* bare Si0.5Ge0.5(100), with buckled dimers (p(2×2)) versus amorphous SiO2 with 4.1 OH per nm², initial uptake of Si3H8 with no inhibitor, precursor at 10 Pa: transition-state theory on HSE06-D3(BJ)//r2SCAN+rVV10 (no better than guessing on published processes) (remark: r2SCAN+rVV10 missed its lab check on sticking probabilities; first steps on ideal surfaces, not a film's selectivity; one patch of a glass that a learned potential made; the slab has a lower form; this approach missed its lab check on selectivity) log10 of the uptake rate on bare SiGe over that on SiO2 (400 °C) 11.2, log10 of the uptake rate on bare SiGe over that on SiO2 (500 °C) 9.7